DFT results

* Ti5Si3 (P63/mcm, #193), bound O–vacancy pair, with the vacancy on the Si site,, O neighboring 3 Ti, incl. Si vacancy formation, μ_O from H2O with H2 as product, μ_Si from pure Si: r2SCAN+rVV10 on rescaled r2SCAN geometries (remark: not checked against measurements; a site further from the vacancy may bind it more) solution energy without ZPE correction 1.59 eV, solution energy including r2SCAN zero-point energy 1.35 eV